DFT results

Formula	Case	Method	Remark	Result
an adlayer of PF3 on Rh(100)	1.16 nm² cell	RPBE//rev-vdW-DF2	-	adsorption energy per adsorbate averaged over the adlayer, 6.0 per square nanometre, negative if bound -0.48 eV; adsorption energy per adsorbate averaged over the adlayer, 6.9 per square nanometre, negative if bound -0.04 eV
an adlayer of AlCl on Al-terminated Ni2Al3(10-11)	1.21 nm² cell	rev-vdW-DF2	not checked against measurements; at best metastable in rev-vdW-DF2	adsorption energy per adsorbate averaged over the adlayer, 10.8 per square nanometre, negative if bound -1.80 eV